Task: estimate the GGA-PBEsol result for a neutral Si vacancy (8-fold site) in TiTaSiGe in Pmm2 (32-atom cell, from the pure elements).
Answer: formation energy E_f 2.31 eV

Q: What does LDA give for the (11-20) surface of Zn3S2Se in R3m (7.7 Å film)?
A: The calculated minimum direct band gap is 2.705 eV.

Task: estimate the GGA-PBE result for a neutral missing silicon atom (site 1 of 6) in TaMoPt4Si6 in Pm, #6 (24-atom supercell, elemental reference states).
Answer: formation energy E_f 2.53 eV

Task: estimate the GGA-PBEsol result for the B1 CdS (110) surface (17.2-Å-thick slab).
Answer: average nearest-neighbor distance 2.639 Å, film thickness (nucleus to nucleus) 15.35 Å and shortest interatomic contact 2.572 Å

Q: What does WC give for a neutral Y vacancy in YB6 in Pm-3m (28-atom cell, B-rich) (remark: doubtful: it includes the strain energy of another functional's geometry)?
A: The formation energy E_f is 1.04 eV.

Q: What does LDA give for the zinc blende InSb (110) surface in F-43m, #216 (9.4-Å-thick slab) (remark: doubtful: it includes the strain energy of another functional's geometry)?
A: The surface energy is 0.50 J/m2.

Task: estimate the GGA-PBEsol result for TiVSi4 in C2, #5.
Answer: unit-cell parameter a 3.451 Å, b 13.02 Å and cell parameter along the c axis 3.551 Å

Task: estimate the GGA-PBEsol result for ZnCd3S3Se in Cm, #8.
Answer: volume 24.1 Å3/atom